DFT results

Compound	Symmetry	System	Method	Remark	Formation energy [eV]
Ru7CoAl8	Cmmm	neutral Co-on-Ru antisite (site 1 of 4), 32-atom cell, from the pure elements	vdW-DF-C09	doubtful: it includes the strain energy of another functional's geometry	-0.05
Nb2MoRu intermetallic	P4/mmm, #123	point defect Nb_Ru^0, 32-atom cell, from the pure elements	MS2	doubtful: it includes the strain energy of another functional's geometry	0.53